Simulation summary

When Si at the Zr position next to C at the O position in monoclinic ZrO2 (charge +1, spin 1/2, on the O site with 4 Zr at a mean 2.21 Å, about C1 symmetry, nucleus: O with 3 Zr at 2.07 to 2.14 Å, 2.74 Å from the atom with the most spin) is calculated with DFT-HSE06 (remark: this charge is never the stable one), the principal ¹⁷O hyperfine value (smallest in size) is -10.6 MHz, the principal ¹⁷O hyperfine value (middle in size) is -10.8 MHz, the principal ¹⁷O hyperfine value (largest in size) is -20.9 MHz and the core-polarization part of the isotropic ¹⁷O hyperfine coupling is 2.38 MHz.
When the aqueous conversion of [TaO(C2H4NO2)(OH)4]²⁻ (distorted octahedral, singlet, ligand bound by 1 amine N) to [TaO(C2H4NO2)(OH)4]²⁻ (octahedral, singlet, ligand bound by 1 carboxyl O) (ligand, in any protonation state: glycinate) is calculated with LC-ωPBE-D3(BJ)/SMD//B3LYP-D4 with no outer waters (remark: not checked against measurements), the standard Gibbs energy change at 25 °C is -1.8 kJ/mol.
When one N2 molecule in amorphous phase of ZrSiO4 is calculated with transition-state theory on r²SCAN on r²SCAN+rVV10 geometries (remark: not checked against measurements; a learned potential made the glass; uncertain by an order of magnitude or more; a real film may be far more permeable; in some cells what the saddle joins is unconfirmed, or the barrier is only a lower bound for its path), the log10 of the permeability in mol/(m s Pa) (dilute gas, 25 °C, median over 5 cells) is -58.9, the log10 of the permeability in mol/(m s Pa) (dilute gas, 200 °C, median over 5 cells) is -43.0, the log10 of the permeability in mol/(m s Pa) (dilute gas, 400 °C, median over 5 cells) is -34.9 and the log10 of the permeability in mol/(m s Pa) (dilute gas, 900 °C, median over 5 cells) is -26.5.
We ran rev-vdW-DF2 on the sublimation 1/2 La2(OtBu)2(C5H5)4(s) → LaC14H19O(g) (molecular solid in P21/c, primitive cell of 2 formula units, assumed to pack like the corresponding erbium compound) (remark: this method missed its lab check on differences between like compounds; probably too high, as the crystal has no thermal expansion or disorder; a very soft mode may overstate the entropy and pressure) and found that its sublimation entropy at 298 K and 1 bar is 273 J/(mol K).
When Ru on the Si site at the coincidence interface between tetragonal MoSi2(110) and Ti-terminated TiN(111) (1 solute per 0.71 nm², 4:9 surface unit cell match, twist angle 0.1°, TiN strain 0.9% and 0.6%) is calculated with DFT-PBEsol (remark: not checked against measurements; an idealized interface, with no sites tried inside the TiN), the segregation energy from a substitutional site in bulk MoSi2 (negative if bound) (most stable site) is -2.52 eV.
When the reaction Si-O + CH3OH → Si-OCH3 + H-O of one molecule with one Si-O bond in amorphous phase of Si2N2O (local geometry of one site picked for low-energy transition and final states: 1.63 Å bond from the attacked Si (3 O and 1 N ligands) to the leaving O (bound to 2 Si, 120° apart)) is calculated with r²SCAN+rVV10 (remark: this method missed its lab check on reaction energies; a learned potential made the glass; the attacked bond doesn't fully break), the free energy of reaction (each gas at 1 bar, 25 °C) is -0.02 eV, the free energy of reaction (each gas at 1 bar, 400 °C) is 0.73 eV and the free energy of reaction (each gas at 1 bar, 900 °C) is 1.67 eV.
When the surface reaction CH3CH(CH3)OH* → CH3C(CH3)OH* + H* over Ir(111) at a Me-amd coverage of 2.5 per nm² (1.61 nm² cell, Me-amd: N,N'-dimethylacetamidinate) is calculated with RPBE//rev-vdW-DF2 (remark: it binds differently on the clean surface; the clean surface's cell may differ in width), the energy of the transition state less that on the clean surface, both relative to the gas is 0.96 eV.
We ran transition-state theory on ωB97M-V//r²SCAN+rVV10 with a CCSD(T) cluster correction on the reaction O-H* + O-TiBr3* → (O)2TiBr2* + HBr (later ligand exchange; following O-H* + TiBr4 → O-TiBr3* + HBr; the grafted Ti is bonded to one O and one OH of the surface) on amorphous SiO2 with an areal OH density of 4.1 groups/nm² (1.45 nm² surface cell) (remark: r2SCAN+rVV10 missed its lab check on barriers; one patch of a glass that a learned potential made) and found that its log10 of the rate constant of crossing the barrier in s⁻¹ (100 °C) is 3.4, its log10 of the rate constant of crossing the barrier in s⁻¹ (200 °C) is 5.2, its log10 of the rate constant of crossing the barrier in s⁻¹ (300 °C) is 6.4 and its log10 of the rate constant of crossing the barrier in s⁻¹ (400 °C) is 7.2.
When gaseous CFBr2 (name: dibromofluoromethyl radical) is calculated with G0W0@ωB97X-D3(BJ)//ωB97X-D3(BJ) (remark: not checked against measurements), the binding energy of occupied level 7 (counted from the highest, with levels of like energy grouped) is 13.2 eV, the binding energy of occupied level 8 (counted from the highest, with levels of like energy grouped) is 13.6 eV, the binding energy of occupied level 9 (counted from the highest, with levels of like energy grouped) is 13.9 eV, the binding energy of occupied level 10 (counted from the highest, with levels of like energy grouped) is 16.8 eV, the binding energy of occupied level 11 (counted from the highest, with levels of like energy grouped) is 17.4 eV and the binding energy of occupied level 12 (counted from the highest, with levels of like energy grouped) is 17.8 eV.
When Fe at the W position in WSi2 (tungsten silicide) [I4/mmm, #139] is calculated with PBEsol on r²SCAN geometries (remark: not checked against measurements; may not be converged with the cell's size), the solution energy (against bulk Fe and bulk W) is 0.97 eV.
When the loss of one H atom from adsorbed CH3OH to the Ru(0001) surface, leaving CH2OH* and H*, at a chlorine precoverage of 5.9 atoms per nm² (surface cell area 1.02 nm²) is calculated with r²SCAN+rVV10//rev-vdW-DF2 (remark: the same calculation in rev-vdW-DF2 missed its lab check on clean surfaces' barriers; any barrier to entering the layer is left out), the energy of the transition state relative to the gas-phase reactant is -0.13 eV.
We ran HSE06 ΔSCF on r²SCAN+rVV10 geometries on a surface Ga atom (bonded to 3 O, and to C of the adsorbate; 0.1 Å above the adsorbate-free surface's top heavy atom) beside reacted GaMe3 (split into C2H6Ga (on O) and CH3 (on Ga)) on bare (010) face of beta-Ga2O3 (adsorption density 0.73 nm⁻²) (remark: its lab check passed, but had no case like this; the surface is metastable, as it has a lower form; its calibration, in a metal, may not carry over; other products may be lower) and found that its core-level Ga 2p3/2 binding energy (from the vacuum level of the adsorbate-free surface, calibrated to one measured line) is 1122.68 eV.
When an O vacancy with 2 N in place of 2 O beside it near the interface of amorphous HfO2 on amorphous Al2O3 (0.1 Å into the amorphous Al2O3 from interface 1) is calculated with DFT-HSE06 (remark: one site in one model), the net spin moment (charge state +4) is 0.00 μB.
We ran PBEsol on r²SCAN geometries on the recoil ejection of F from the surface of bare m-HfO2(-111) surface with HF added (1.5 per nm²) (F knocked outward at 0° to the surface normal, starting 0.07 Å below the highest atom, 1 F-Hf bond to the substrate, 1.31 nm² supercell at 0 K) (remark: not checked against measurements) and found that its frozen-atom removal energy (to take neutral F far away with every atom frozen) is 7.51 eV.
We ran DFT-r2SCAN on TaSi2 (tantalum silicide) [P6222, #180] (C40-type, [2-1-10] tensile loading, transverse and shear stresses relaxed) and found that its strain energy (at 15% tensile strain) is 240.3 meV/atom, its strain energy (at 17.5% tensile strain) is 303.8 meV/atom, its strain energy (at 20% tensile strain) is 367.3 meV/atom and its strain energy (at 22.5% tensile strain) is 429.2 meV/atom.
When O at a vacancy of Ni near Ni on Al's site in Ni2Al3 intermetallic [P-3m1, #164] (substituting one 2d Al atom) is calculated with PBEsol + defect scattering theory (remark: not checked against measurements; another form has nearly the same energy), the residual resistivity in the dilute limit (averaged over directions) is 35.5 μΩ cm per at.%.
We ran DD-RSH-CAM on B at the Si position in zinc-blende SiC (remark: this method missed its lab check on levels) and found that its zero phonon line (electron capture at charge 0) is 1.90 eV, its relaxation energy (electron capture at charge 0) is 0.94 eV, its mean phonon energy (electron capture at charge 0) is 61 meV, its lower bound on the Huang Rhys factor (electron capture at charge 0) is 15.5, its classical barrier to nonradiative capture (electron capture at charge 0) is 0.24 eV and its emission peak if radiative (electron capture at charge 0) is 0.95 eV.
When an O atom (bonded to 4 In; 2.22 Å from the defect) at interstitial H (charge -1; as H on metal; nearest metals In at 1.8 Å, In at 1.9 Å, In at 2.1 Å, Zn at 3.1 Å and In at 3.4 Å) in amorphous indium zinc oxide with an atomic In:Zn ratio of 5:1 is calculated with DFT-r2SCAN (remark: such values missed their lab check; a learned potential made the glass; the structure isn't a minimum in HSE06; usually not the lowest form at this charge), the quadrupole coupling C_Q of ¹⁷O is -2.39 MHz and the field-gradient asymmetry η is 0.26.
When the band of the N-H stretch of hydrogen-bonded NH2 bonded to Si (the higher in wavenumber of 2 such; one mode per cell) at the reacting site after the step N-Hf(NH2)(NMe2)2* + NH3 → N-Hf(NH2)2(NMe2)* + HNMe2 (earlier: Hf(NMe2)4 binds at N-H and loses NMe2 as HNMe2, then NH3 replaces the grafted group's NMe2 with NH2, releasing HNMe2) on β-Si3N4(0001) with 6.0 NH2 and 6.0 NH per nm² (1.5 nm² cell) is calculated with rev-vdW-DF2 (remark: not checked against measurements; the product may have lower forms), the infrared intensity (per cell, field normal to the surface) is 14 km/mol.
We ran HSE06 on r²SCAN geometries on an O atom (bonded to 3 In and 1 Ga; to 2 In and 1 Ga without the defect; 3.19 Å from the defect) at an O vacancy with one H 2.6 Å away (charge -1; as H on metal; the missing O was bonded to 3 In; the metals nearest to the vacant site are In at 1.9 Å, In at 2.2 Å, In at 2.3 Å, In at 2.9 Å and Zn at 3.2 Å) in a-InGaZnO (In:Ga:Zn = 10:1:1) (remark: such values missed their lab check; a learned potential made the glass; it may ionize in a larger cell; metals trap two of the electrons, and in HSE06 such forms are almost never as stable as charge +1) and found that its quadrupole coupling C_Q of ¹⁷O is -4.70 MHz.
When an ordered monolayer of the carboxylic acid C7H6O2 (R-COOH → RCOO* + H*, R = phenyl, H* on a surface anion) on unpassivated (0001) face of hexagonal La2O3 (4.99 molecules/nm², 2 per cell) is calculated with r²SCAN+rVV10 on rev-vdW-DF2 geometries (remark: this kind of calculation missed its lab check; such changes were mostly too negative; includes a rearrangement of the surface), the change in work function on coating (the step in the vacuum level, with no band bending) is -0.80 eV.
We ran binary-encounter-Bethe (BEB) theory on G0W0 levels//ωB97X-D3(BJ) on gaseous ZnMe(CF3) (name: methyl(trifluoromethyl)zinc) (remark: not checked against measurements) and found that its electron-impact ionization rate coefficient (Maxwellian electrons, kT = 2 eV) is 1e-16 m³/s, its electron-impact ionization rate coefficient (Maxwellian electrons, kT = 3 eV) is 1.1e-15 m³/s, its electron-impact ionization rate coefficient (Maxwellian electrons, kT = 5 eV) is 8.8e-15 m³/s and its electron-impact ionization rate coefficient (Maxwellian electrons, kT = 10 eV) is 5.7e-14 m³/s.
When Ru_Mo + H adatom pair in a suspended 2H-MoS2 monolayer is calculated with DFT-HSE06 (remark: such values missed their lab check), the transition level above valence band (+1/0) is 1.05 eV, the transition level below conduction band (+1/0) is 1.17 eV, the transition level relative to the vacuum level (+1/0) is -5.32 eV, the transition level above valence band (0/-1) is 1.90 eV, the transition level below conduction band (0/-1) is 0.32 eV and the transition level relative to the vacuum level (0/-1) is -4.47 eV.
We ran HSE06 ΔSCF on r²SCAN+rVV10 geometries on a surface Al atom (bonded to 3 O, and to N of the adsorbate; 0.4 Å above the adsorbate-free surface's top heavy atom; Al-O 1.73 to 1.75 Å, Al-adsorbate N 1.94 Å) beside intact adsorbed Ta(NMe2)5 on bare (0001) surface of α-Al2O3 (adsorption density 0.73 nm⁻²) (remark: its lab check passed, but had no case like this; partly dissociated, with a bond stretched by over 18%; its calibration, in a metal, may not carry over; at best metastable, as a reacted form is lower) and found that its core-level Al 2p3/2 binding energy (from the vacuum level of the adsorbate-free surface, calibrated to one measured line) is 77.56 eV.
We ran RPBE//rev-vdW-DF2 on Al(N(CH3)2)3 adsorbed on Al/Ni-terminated NiAl(110) precovered with 4.3 N(CH3)2 per nm² (1.64 nm² cell) (remark: the same calculation in rev-vdW-DF2 missed its lab check on clean surfaces; the search may have missed a lower arrangement of the layer; it binds differently on the clean surface) and found that its change in adsorption energy from the clean surface (positive if weaker) is 1.15 eV.
When La migration by the vacancy mechanism in Ta2AlC [P63/mmc] (on Al's site, paired with a vacancy of Al) is calculated with DFT-r2SCAN (remark: not checked against measurements; the host rearranges differently round the pair and the lone vacancy; in the lowest pair an atom of Ta has filled the Al vacancy and left its own site empty), the solute-vacancy binding energy (positive if they attract) is 1.10 eV.
We ran TASK on C on O's site with added H near the interface of amorphous Al2O3 on β-Ga2O3(-201) (3.4 Å into the β-Ga2O3 from interface 1) (remark: one site in one model; a metastable level in HSE06; the same calculation in HSE06 missed its lab check) and found that its transition level above valence band of β-Ga2O3 (+2/+1) is 1.31 eV, its transition level above valence band of β-Ga2O3 (+1/0) is 1.87 eV and its transition level above valence band of β-Ga2O3 (0/-1) is 1.97 eV.
When an O atom (bonded to 1 Ga and 2 Zn; 3.57 Å from the defect) at an O vacancy (charge +2; the missing O was bonded to 1 Ga and 2 Zn; nearest metals Zn at 1.8 Å, Zn at 1.8 Å, Ga at 2.9 Å, Zn at 3.1 Å and Zn at 3.5 Å) in amorphous gallium zinc oxide with an atomic Ga:Zn ratio of 1:5 is calculated with DFT-r2SCAN (remark: not checked against measurements; a learned potential made the glass; without the cell's charged background, about 0.2 eV higher per unit of positive charge; with the core hole its sign may differ), the initial-state O 1s binding-energy shift (relative to its element's mean in the defect-free film) is -0.30 eV and the initial-state O 1s binding-energy shift (relative to the same atom without the defect) is -0.08 eV.
When Sn-for-Cu substitution at the Al-terminated θ-CuAl2(001) ∥ 2L graphene CSL interface (solute density one per 1.08 nm², 3:20 coincidence cell, 15° rotation, graphene strained by 3.5% and -0.4%) is calculated with r²SCAN+rVV10 (remark: not checked against measurements; an idealized interface, with no sites tried inside the graphene), the segregation energy from a substitutional site in bulk CuAl2 (negative if bound) (most stable site) is -1.16 eV.
When Mn at the In position in bixbyite In2O3 (In site with O coordination number 6 and average bond distance 2.18 Å, supercell moment 3 μB for charge +1, 4 μB for charge 0, metastable atomic arrangement for charge 0) is calculated with HISS (remark: the carrier changes its orbital on the way; such barriers missed their lab check, and real ones can be far lower), the Marcus capture barrier (electron capture at charge +1) is 0.01 eV.
We ran RPBE on Sc at the Σ9 (114)[1-10] symmetric tilt boundary in body-centred cubic Mo (solute coverage 1.19 atoms/nm²) (remark: the same calculation in r2SCAN missed its lab check) and found that its segregation energy from its most stable site in bulk Mo (negative if bound) (most stable site) is -1.31 eV.
We ran r²SCAN+rVV10 on EtOH adsorbed on AlN(10-10), with one F on each top Al and one H on each top N (1.08 intact molecules per nm²) and found that its deformation energy of the surface is 0.09 eV, its deformation energy of the adsorbate is 0.02 eV, its interaction energy of the deformed adsorbate and surface is -0.97 eV and its nonlocal dispersion term of the adsorption energy is -0.22 eV.